Simulation summary

crystal; space group; system; method; remark; result
Ti3In; Pm-3m, No. 221; (111) slab, 9.5 Å film; HSE; -; calculated electronic band gap 0.00 eV
Co3Al3Si; R-3m, No. 166; Bi atom occupying a Si lattice site, 1 in 4; GGA-PBEsol; doubtful; net μ_spin per cell 2.51 μB
TaCoNiAl; F-43m, No. 216; -; SOGGA; doubtful: it includes the strain energy of another functional's geometry; enthalpy of formation -0.44 eV/atom
Hf3CP; Cmcm, No. 63; S atom occupying a C lattice site, 1 in 6; r²SCAN+SOC; -; density of states within about 0.4 eV of the Fermi energy 0.318 states/eV per atom
ZnPS3; R-3, No. 148; free-standing 2D crystal, 4 layers; rVV10; -; energy of cleavage 0.36 J/m2
Tl2Cu2HfS4; C2/m, No. 12; (010) slab, 7.4 Å film; GGA-PBEsol; -; calculated electronic band gap 1.42 eV
Pt2Ag3; I4/mmm; -; GGA-PBEsol; -; "C33 206.0 GPa; C44 62.52 GPa; νH 0.378; longitudinal wave velocity of the polycrystalline aggregate 3.979 km/s; polycrystalline shear wave velocity 1.765 km/s; Debye temperature from elastic constants 236.1 K"
Zr4VN4; I4/m, No. 87; -; PET-OMat-S (machine-learned potential); -; "C44 81.26 GPa; νH 0.279; longitudinal wave velocity of the polycrystalline aggregate 6.563 km/s; polycrystalline shear wave velocity 3.634 km/s; Debye temperature from elastic constants 516.1 K"
BaCuSn; P-6m2, No. 187; Ag atom occupying a Cu lattice site, 1 in 8; MACE-MPA-0 (machine-learned potential); -; substitutional energy -0.22 eV
Ga3Al2P4Sb; Imm2; (010) surface, 4.0 Å film; r²SCAN; -; ionization potential 4.87 eV
Fr2AgSbCl6; Fm-3m, No. 225; neutral O interstitial, 30-atom cell, from the pure elements; r²SCAN+D3(BJ); -; defect formation enthalpy ΔHf 2.58 eV
Sn2PtS6; C2/m, No. 12; Br atom occupying a S lattice site (next to 1 Pt and 2 Sn), 1 in 18; DFT-LDA; -; "calculated widest band gap in the vicinity of the Fermi level 0.914 eV; calculated ε(lowest unoccupied) − ε(highest occupied) 0.000 eV"